r²SCAN+rVV10 gives the (010) face of Sc4AsTe3 (Cmmm) a surface formation energy of 0.64 J/m².

Boltzmann equation in r²SCAN gives CaLaMgTaO6 (Pc) a ratio of coherence conductivity κ_c to total lattice thermal conductivity κ_L at room temperature (BTE with the r2SCAN functional) of 14.33 %, a lattice thermal conductivity anisotropy ratio κ_max/κ_min at room temperature (BTE, r2SCAN) of 1.23, a lowest principal lattice thermal conductivity at room temperature from the phonon Boltzmann equation with r2SCAN force constants of 3.00 W/m·K, a r2SCAN Boltzmann-equation mean phonon linewidth relative to frequency at room temperature of 2.65 % and an average lattice thermal conductivity at room temperature (r2SCAN) of 3.36 W/m·K.

r²SCAN+rVV10 predicts that the (111) surface of Sr2AuSb (Fm-3m) has an ionisation energy of 3.01 eV.

r²SCANh, of the electrons alone, at long wavelengths gives langasite-type Sr3Al3TaSi2O14 an optical anisotropy Δn of 0.025 and a refractive index (RI) of 1.721.

HSE06 hybrid DFT predicts that polonium dioxide (Fm-3m) has a theoretical E_g (direct) of 4.19 eV and a theoretical band gap in the presence of spin-orbit coupling of 1.88 eV.

HSE06 hybrid DFT gives Cu2BeGeS4 (I-4) an E_form of -0.64 eV/atom.

r2SCAN meta-GGA gives TiWNi6 (P-6m2) an RMS Fermi velocity v_F,rms of 3.41 10⁵ m/s, an a-axis plasma energy ħω_p of 3.17 eV, a ħω_p,b of 3.17 eV and a plasma frequency for light polarized along c of 3.15 eV.

r²SCAN, with independent particles gives ordered Sn0.75Ge0.25 (P-4m2) an Im(ñ) of the film at 193 nm of 2.07 and a 193 nm refractive index (RI) of the film of 0.64.